Calculated properties

At the GGA-PBEsol level, W substituting for Ni at the Σ3 (112)[1-10] symmetric tilt grain boundary in CsCl-type NiAl (1.24 solute atoms per nm²) (remark: not checked against measurements) shows a ΔE_seg, most stable site, referenced to the like site in bulk NiAl (negative for binding) of -0.59 eV.